DFT results

NiMn(CO3)2 [R-3] (temperature: 300) was studied in r2SCAN+U (remark: without scattering by spins), where its lattice thermal conductivity in its best direction at 300 K by the Boltzmann equation in r2SCAN+U equals 9.15 W/(m K), its mean lattice thermal conductivity with one isotope of each element at 300 K by the Boltzmann equation in r2SCAN+U equals 8.82 W/(m K), its lattice thermal conductivity along a at 300 K by the Boltzmann equation in r2SCAN+U equals 9.15 W/(m K), its lattice thermal conductivity along b at 300 K by the Boltzmann equation in r2SCAN+U equals 9.15 W/(m K) and its lattice thermal conductivity along c at 300 K by the Boltzmann equation in r2SCAN+U equals 7.96 W/(m K).
the Cu₃Sn₂Sb(21-30) surface [P6₃/mmc] was studied in r²SCAN, where its surface energy equals 0.74 J/m².
CuCdBeGaTe4 [I-4] was studied in r2SCAN+rVV10, where its shear modulus equals 26 GPa and its Young's modulus equals 67 GPa.
the Ga₃GeSbAs₂(010) surface [Imm2] was studied in r2SCAN+rVV10, where its surface energy equals 0.77 J/m².
Within r2SCAN+rVV10, WTe₃O₉ [P31c] is found to have a change of the mean refractive index with pressure of 21.10 10⁻³ per GPa, a largest stress-optic coefficient of 7.96 per TPa, a largest acousto-optic figure of merit for longitudinal sound of 35.50 10⁻¹⁵ s³/kg and a largest Brillouin figure n⁷p²/ρv of 685.5 10⁻⁹ m² s/kg.
Within r²SCAN, SrYTi₂O₆ [Pmn2₁] is found to have a net magnetic moment of 0.10 μB per atom.
Within AMSET without the carriers' screening of phonons (r2SCAN's bands fitted to HSE06's, with spin-orbit coupling), Cd3ZnSe4 [P-43m] is found to have a share of polar phonons in the pure crystal's scattering of electrons at 600 K of 96 %, a ratio of the best axis's peak power factor with electrons at 600 K by AMSET to the worst axis's at that doping of 1.0, a peak power factor with electrons at 600 K by AMSET along the best axis of 3.9 μW/(cm K²), a conductivity with 10¹⁹ electrons per cm³ at 600 K by AMSET of 192 S/cm and a mobility with 10¹⁹ electrons per cm³ at 600 K by AMSET of 120 cm²/(V s).
CsSrAsSe4 [Pnma] was studied in r2SCAN+rVV10, where its net magnetic moment equals 0.00 μB per atom.
Within r²SCAN, YAl₂N₃ [Cmc2₁] is found to have a density of 4.12 g/cm³, an energy above competing phases of 99 meV/atom and a cohesive energy of 5.92 eV/atom.
KCd2AlTe4 [I-42m] was studied in r2SCAN+rVV10, where its static dielectric constant equals 12.6.
Within r²SCAN, W₂CuAl₅ [P-4m2] is found to have a bulk modulus of 167 GPa.
Rh₂SiAsPTe [P2₁] was studied in HSEsol, where its formation energy equals -0.74 eV per atom.
Within Boltzmann equation in PET-MAD, on a structure that the potential relaxed and DFT didn't, CsCdSb [P6₃/mmc] (temperature: 300) is found to have a mean lattice thermal conductivity at 300 K by the Boltzmann equation in a learned potential of 2.08 W/(m K), a lattice thermal conductivity in its best direction at 300 K by the Boltzmann equation in a learned potential of 2.57 W/(m K), a lattice thermal conductivity in its worst direction at 300 K by the Boltzmann equation in a learned potential of 1.09 W/(m K), a ratio of the best direction's lattice thermal conductivity to the worst's at 300 K by the Boltzmann equation in a learned potential of 2.35, a mean lattice thermal conductivity with one isotope of each element at 300 K by the Boltzmann equation in a learned potential of 2.09 W/(m K) and a mean width of the phonons, as a share of their frequency, at 300 K by the Boltzmann equation in a learned potential of 1.60 %.
Rb₂TlGaSn₄ [Cc] (temperature: 600, bands: hse06, carriers: holes, doping: 19) was studied in perturbation theory (r2SCAN), where its electronic permittivity, as AMSET was given it equals 29.1.
Within r²SCAN, Ti₂AlC [P4/nmm] is found to have a net magnetic moment of 0.00 μB per atom.
The (211) surface of LaLuSc2O6 [Pmc21] was studied in r²SCAN, where its surface energy equals 1.31 J/m².
Within r²SCAN, the (110) surface of Ir2As [Fm-3m] is found to have a surface energy of 1.79 J/m².
Within GGA-PBEsol, MgSi₉C₉ [P3m1] is found to have an energy above competing phases of 25 meV/atom.
Within r²SCAN, LiRu₇N₂ [R3m] is found to have a net magnetic moment of 0.00 μB per atom.
tantalum(V) oxide (Ta₂O₅) [C2] was studied in HSE06, where its calculated band gap equals 3.80 eV. Measurements on Ta2O5 (phase not stated) find a band gap of 3.9 eV.
Within r²SCAN, Sc17CO6N10 [C2/m] is found to have a formation energy of -2.54 eV per atom.
Mg5OS4 [P3m1] was studied in HSE06, where its calculated band gap equals 2.75 eV.
ScAlF₆ [R-3] was studied in r²SCAN (remark: without LO-TO splitting), where its highest zone-center phonon frequency equals 667 cm⁻¹.
ordered Ga₀.₅Al₀.₅P [P6₃mc] was studied in r²SCAN, where its net magnetic moment equals 0.00 μB per atom.